Simulation summary

formula; symmetry; system; theory; remark; result
NbMo2C; Cmcm; -; r2SCAN+SOC; -; average DOS within approximately ±0.2 eV of the Fermi level 0.571 states/eV per atom
Cr2Mn3Al; P4/mmm; +3% biaxial strain in the (001) plane, other dimensions held; HSEsol; -; "average DOS within approximately ±0.2 eV of the Fermi level 0.185 states/eV per atom; energy difference ΔE with respect to the unstrained lattice 40.58 meV/atom; mean in-plane stress σ∥ (positive = tensile) 18.80 GPa"
dhcp palladium; P63/mmc; under uniaxial strain of +1.6% in the [11-20] direction, other dimensions fixed; rMS-RPBEl; -; "average DOS within approximately ±0.2 eV of the Fermi level 2.117 states/eV per atom; ⟨vF⟩ 2.418 10⁵ m/s; energy difference ΔE with respect to the unstrained lattice 2.777 meV/atom; longitudinal stress in uniaxial tension (+) or compression (−) 3.412 GPa"
cubic BaMoO3; -; (001)-plane biaxial strain: +3.6%; PBEsol+U; -; "average DOS within approximately ±0.2 eV of the Fermi level 0.429 states/eV per atom; energy difference ΔE with respect to the unstrained lattice 30.76 meV/atom; mean in-plane stress σ∥ (positive = tensile) 10.63 GPa"
MgLaPt2P2; P-3m1; -; r2SCAN; -; "average DOS within approximately ±0.2 eV of the Fermi level 0.225 states/eV per atom; shear modulus (VRH average) 32.04 GPa; Young's modulus E in the Hill approximation 87.91 GPa; C11 236.7 GPa; C12 136.8 GPa; C13 60.57 GPa"
Sr2Ag; Pnnm; pressure: 4 GPa; PBEsol; -; average DOS within approximately ±0.2 eV of the Fermi level 0.740 states/eV per atom
In5N2PAs2; R3m; +2.4% biaxial strain in the (0001) plane, other dimensions held; LDA; -; average DOS within approximately ±0.2 eV of the Fermi level 0.095 states/eV per atom
InCu2SiS4; I-42m; fixed AuCu2SiS4 cell; r2SCAN+D3(BJ); -; average DOS within approximately ±0.2 eV of the Fermi level 0.234 states/eV per atom
TaCu2Al; P4/mmm; -; LDA; doubtful; "average DOS within approximately ±0.2 eV of the Fermi level 0.489 states/eV per atom; ⟨vF⟩ 5.865 10⁵ m/s"
Ta3Ag; Pm-3n; -; r2SCAN; -; "average DOS within approximately ±0.2 eV of the Fermi level 1.447 states/eV per atom; shear modulus (VRH average) 56.86 GPa; Young's modulus E in the Hill approximation 155.5 GPa; C11 357.4 GPa; C12 114.5 GPa; C44 32.32 GPa"
SrMg3Pd2; P6/mmm; -; PBEsol; -; "average DOS within approximately ±0.2 eV of the Fermi level 0.415 states/eV per atom; shear modulus (VRH average) 28.86 GPa; Young's modulus E in the Hill approximation 74.15 GPa; C11 83.34 GPa; C12 33.18 GPa; C13 45.11 GPa"
CaHf2Ir2; I4/mmm; -; optB88-vdW; -; average DOS within approximately ±0.2 eV of the Fermi level 0.656 states/eV per atom
CuGeAsSe; R3m; -; TM; -; average DOS within approximately ±0.2 eV of the Fermi level 0.148 states/eV per atom
cubic perovskite BaNbO3; -; -; vdW-DF-cx; -; average DOS within approximately ±0.2 eV of the Fermi level 0.247 states/eV per atom
Y2OsAgC; P4/mmm; -; MS-PBEl; -; average DOS within approximately ±0.2 eV of the Fermi level 0.424 states/eV per atom
NbIr; P21/m; -; PBEsol; -; "average DOS within approximately ±0.2 eV of the Fermi level 0.694 states/eV per atom; ⟨vF⟩ 4.678 10⁵ m/s; directionally averaged bare plasma frequency 5.678 eV; bulk resistivity × MFP, directional mean 8.742 10⁻¹⁶ Ω m²"
Ti2InC; P63/mmc; uniaxial strain ∥ [0001]: -0.75%; r2SCAN+SOC; -; "average DOS within approximately ±0.2 eV of the Fermi level 0.292 states/eV per atom; energy difference ΔE with respect to the unstrained lattice 0.675 meV/atom; longitudinal stress in uniaxial tension (+) or compression (−) -1.910 GPa"
HfW; P4/nmm; -; LDA; -; "average DOS within approximately ±0.2 eV of the Fermi level 1.177 states/eV per atom; ⟨vF⟩ 3.692 10⁵ m/s"
AsTe2; P-3m1; -; r2SCAN+SOC; -; "average DOS within approximately ±0.2 eV of the Fermi level 0.623 states/eV per atom; ⟨vF⟩ 9.388 10⁵ m/s"
ZrInAl2; I-4m2; -; HSE06; -; "average DOS within approximately ±0.2 eV of the Fermi level 0.276 states/eV per atom; ⟨vF⟩ 7.632 10⁵ m/s; shear modulus (VRH average) 78.37 GPa; Young's modulus E in the Hill approximation 186.7 GPa; C11 180.2 GPa; C12 83.92 GPa"
Hf2Mo; Cmcm; -; vdW-DF3-opt2; -; average DOS within approximately ±0.2 eV of the Fermi level 1.115 states/eV per atom
Mg3Zr2; R-3m; -; LDA; -; average DOS within approximately ±0.2 eV of the Fermi level 0.844 states/eV per atom
LiAg; R-3m; -; BEEF-vdW; -; "average DOS within approximately ±0.2 eV of the Fermi level 0.333 states/eV per atom; ⟨vF⟩ 10.27 10⁵ m/s"
MnFe2Ni; R-3m; -; r2SCAN; -; "average DOS within approximately ±0.2 eV of the Fermi level 0.771 states/eV per atom; ⟨vF⟩ 3.276 10⁵ m/s; degree of spin polarisation around EF -57.58 %; largest local magnetic moment (spin contribution) 3.457 Bohr magnetons"
WNb6Pd; I4/mmm; -; TM; -; average DOS within approximately ±0.2 eV of the Fermi level 0.758 states/eV per atom
In5N4; R-3m; on the lattice of Sc5N4; rVV10; -; average DOS within approximately ±0.2 eV of the Fermi level 0.070 states/eV per atom
CsCl-type PdAl; -; -; OFR2; -; "average DOS within approximately ±0.2 eV of the Fermi level 0.315 states/eV per atom; ⟨vF⟩ 10.45 10⁵ m/s"
Pt3Zn; P-6m2; -; HSEsol; -; "average DOS within approximately ±0.2 eV of the Fermi level 0.622 states/eV per atom; ⟨vF⟩ 6.119 10⁵ m/s"
LaPt4Al3; R-3m; (11-20)-plane biaxial strain: +1.5%; r2SCAN-L; -; average DOS within approximately ±0.2 eV of the Fermi level 0.266 states/eV per atom
LiSnP; R-3m; -; r2SCAN; -; average DOS within approximately ±0.2 eV of the Fermi level 0.071 states/eV per atom
Y3Zn2Al; P4/mmm; -; r2SCAN+SOC; -; average DOS within approximately ±0.2 eV of the Fermi level 0.728 states/eV per atom
Ba4MgIn; P4/mmm; -; r2SCAN; doubtful; average DOS within approximately ±0.2 eV of the Fermi level 0.763 states/eV per atom